HgN$_2$ (space group C2/m, #12)
functional: DFT-LDA
electron effective mass m*: 0.18 m0

KRbCs$_2$H$_4$ (space group Cmmm, #65)
functional: OFR2
remark: doubtful
electron effective mass m*: 0.51 m0